Task: estimate the r²SCAN result for Hf2Ni3Au (space group P4mm).
Answer: nearest neighbours (Hf–Ni) 2.58 Å, nearest neighbours (Ni–Ni) 2.63 Å and nearest neighbours (Ni–Au) 2.77 Å

Q: What does r²SCAN give for EuHo2S4 (space group Pnma)?
A: The volume is 23.7 Å³/atom.